BEEF-vdW on rev-vdW-DF2 geometries run on bare Ag(111), ordered monolayer of the phosphonic acid C11H25O3P (R-PO(OH)2 → RPO3H* + ½ H2, R = undecyl), 3.47 molecules per nm², 1 per cell (remark: this kind of calculation missed its lab check; such changes were mostly too negative) finished: change in work function on coating = -0.33 eV
HSE06 ΔSCF on r2SCAN+rVV10 geometries run on (10-10) surface of AlN with one NH2 group bound to each outermost aluminum atom and one hydrogen atom to each outermost nitrogen atom, C atom (in C2H3O2, which has no bond to the surface; bonded to 2 O and C) of reacted acetic acid (split into C2H3O2 (with no bond to the surface) and H (on N)), coverage 1.08 per nm² (remark: its lab check passed, but had no case like this; other products may be lower) finished: core-level C 1s binding energy (from the vacuum level of the adsorbate-free surface, calibrated to one measured line) = 292.25 eV
r2SCAN run on GB diffusion of Zn in fcc Rh, Σ9 (221)[1-10] symmetric tilt boundary (remark: this method missed its lab check) finished: segregation energy from its most stable site in bulk Rh (negative if bound) = -0.10 eV
r2SCAN run on wurtzite ZnO, nitrogen in an interstitial position, charge +1, 2 unpaired electrons (remark: rough, as an atom is too loosely held to be harmonic) finished: on-site force constant of N (softest direction) = 1.9 eV/Å², on-site force constant of N (intermediate direction) = 9.8 eV/Å², on-site force constant of N (stiffest direction) = 57.4 eV/Å²
r2SCAN+rVV10 run on bare AlSb(110), reaction Zn(CH3)2(g) → ZnCH3* + CH3* (dissociative adsorption; ZnCH3 goes to the Sb atom and CH3 to the Al atom) at two bonded surface atoms (bare Al and bare Sb), 1.61 nm² cell (remark: not checked against measurements) finished: adsorption energy before reaction (negative if bound) = -1.11 eV, reaction energy (from the separated reactants to the product) = -1.50 eV
rev-vdW-DF2//r2SCAN+rVV10 run on clean adatom-covered Ge(111)-(2×2) surface, neutral Sn atom on Ge's site, 1.66 nm² cell (remark: r2SCAN+rVV10 missed its lab check) finished: segregation energy from the sixth atomic layer to an adatom's place (negative if favourable) = -0.65 eV, segregation energy from the sixth atomic layer to the top atomic layer (a site that bears an adatom) (negative if favourable) = -0.30 eV, segregation energy from the sixth atomic layer to the top atomic layer (a threefold site) (negative if favourable) = -0.28 eV, segregation energy from the sixth atomic layer to the second atomic layer (negative if favourable) = -0.25 eV, segregation energy from the sixth atomic layer to the third atomic layer (negative if favourable) = -0.10 eV
RPBE on r2SCAN geometries run on MoC (P-6m2), Pd solute, rich limits set by the pure elements or spontaneous vacancies, ignoring other compounds (remark: the same calculation in r2SCAN missed its lab check; this route is in doubt) finished: equilibrium activation energy of diffusion by C vacancies, from its most stable site (Mo-rich) = 6.67 eV, equilibrium activation energy of diffusion by C vacancies, from its most stable site (C-rich) = 7.78 eV
r2SCAN on r2SCAN+rVV10 geometries run on free film of α-PbO2-type (Pbcn) TiO2, with water at a chemical potential of -1.5 eV from a free molecule's energy at 0 K, from bulk and surface energies alone (remark: the same calculation in r2SCAN+rVV10 missed its lab check; probably wrong, as the bulk phases come out in the wrong order) finished: thickness above which it is more stable than the rutile (P42/mnm) phase (at that phase's density) = 11 nm